Calculated properties

Compound & Space group & Case & Theory & Electron affinity [eV] \\
\hline
InScO$_{3}$ & P6$_{3}$/mmc, no. 194 & (10$\bar{1}$0) surface plane, t$_{film}$ = 12.0 Å & DFT (PBE) & 4.01 \\